InAs (F-43m), in compression along [100], other stresses relaxed; PBEsol; compressive Cauchy stress at a compressive strain of 0.8%: 0.37 GPa; compressive Cauchy stress at a compressive strain of 2%: 0.89 GPa; compressive Cauchy stress at a compressive strain of 4%: 1.70 GPa; compressive Cauchy stress at a compressive strain of 6%: 2.41 GPa; compressive Cauchy stress at a compressive strain of 8%: 2.99 GPa; compressive Cauchy stress at a compressive strain of 10%: 3.49 GPa
CoAl (Pm-3m), in compression along [110], other stresses relaxed; r2SCAN (remark: run without spin, though a magnetic state lies lower at the highest stress); compressive Cauchy stress at a compressive strain of 0.8%: 2.87 GPa; compressive Cauchy stress at a compressive strain of 2%: 7.25 GPa; compressive Cauchy stress at a compressive strain of 4%: 14.5 GPa; compressive Cauchy stress at a compressive strain of 6%: 21.3 GPa; compressive Cauchy stress at a compressive strain of 8%: 27.2 GPa; compressive Cauchy stress at a compressive strain of 10%: 32.0 GPa
ZrN (Fm-3m, #225), in compression along [110], other stresses relaxed; r2SCAN; compressive Cauchy stress at a compressive strain of 12%: 57.4 GPa; compressive Cauchy stress at a compressive strain of 14%: 69.6 GPa; compressive Cauchy stress at a compressive strain of 16%: 81.8 GPa; compressive Cauchy stress at a compressive strain of 18%: 92.1 GPa; compressive Cauchy stress at a compressive strain of 20%: 104.6 GPa
WC (P-6m2, #187), WC-type structure, in compression along [0001], other stresses relaxed; r2SCAN; compressive Cauchy stress at a compressive strain of 0.8%: 7.61 GPa; compressive Cauchy stress at a compressive strain of 2%: 19.7 GPa; compressive Cauchy stress at a compressive strain of 4%: 41.4 GPa; compressive Cauchy stress at a compressive strain of 6%: 65.3 GPa; compressive Cauchy stress at a compressive strain of 8%: 91.2 GPa; compressive Cauchy stress at a compressive strain of 10%: 119.8 GPa